1. orthorhombic Ca₃MgSe₄ (space group Imm2, orthorhombic): r²SCAN effective mass of electrons 0.29 m0
2. rhombohedral Ni₄Au (space group R3̄m, rhombohedral), at 6 GPa: HSE06 (remark: doubtful: the cell isn't fully relaxed) mean atomic volume 12.5 A^3/atom